First-principles data

DFT-r2SCAN predicts that tetragonal Ag3F4 (space group I-42d, #122) has a hole effective mass in the ab plane of 2.2 mₑ and an effective mass of holes in the c direction of 14 mₑ.
r2SCAN+rVV10 gives monoclinic SnCa2SrSe4 (space group P2/m, #10) a valence-band hole effective mass at an angle of 16° to the reciprocal axis c* of 0.41 mₑ, a b-axis hole effective mass of 1.1 mₑ and a m_h at 16° to [100] of 3.6 mₑ.